1. TiTa2Fe8Al (space group P3m1): r²SCAN bulk modulus 163 GPa
2. Pt2AuIn4 (space group R-3m): r²SCAN bulk modulus 99 GPa